Task: estimate the rev-vdW-DF2 result for CH3CHC(O)CHCCC/Ir(211).
Answer: minimum adsorbate–surface C–Ir distance 1.95 Å, minimum adsorbate–surface O–Ir distance 2.03 Å, d_max(C-C) within the adsorbate 1.51 Å and C-O bond length of the adsorbed species 1.35 Å